Crystal & Method & Interfacial energy per unit area (γ$_{int}$) [J m⁻²] \\
\hline
HfSi in contact with Si(110), with Ga segregation & r2SCAN meta-GGA & 1.35 \\
LaC$_{2}$ in contact with 4H-SiC(0001) & r2SCAN meta-GGA & 1.76 \\
La2Sn5 on 3C-SiC(001) & r2SCAN meta-GGA & 1.74 \\
VPt in contact with InGaAs$_{2}$(001) & r2SCAN meta-GGA & 0.71 \\
WGe$_{2}$ in contact with AlN(000$\bar{1}$) & r2SCAN meta-GGA & 2.33 \\
YH2 on SiGe(001) & r2SCAN meta-GGA & -0.24 \\
Nb$_{3}$Os in contact with 4H-SiC(000$\bar{1}$) & r2SCAN meta-GGA & 1.75 \\
Hf in contact with Ge(001) & r2SCAN meta-GGA & -0.98 \\
Ti$_{2}$Ga in contact with InGaP$_{2}$(110) & r2SCAN meta-GGA & -0.04 \\
Ti in contact with Ga$_{2}$AsSb(001) & r2SCAN meta-GGA & -0.77 \\
Zn in contact with ZnS(110) & r2SCAN meta-GGA & 0.81 \\
CoSi in contact with Si(110), with Li segregation & r2SCAN meta-GGA & 1.23 \\